We ran r²SCAN on triclinic Ga2 Mg1 O6 Ti1 (P-1) and found that its magnetic moment is 0.0 μB per atom.
We ran r²SCAN on triclinic As1 Ca1 K8 O24 Re1 Sr1 W4 (P1) and found that its calculated minimum direct energy gap is 2.65 eV.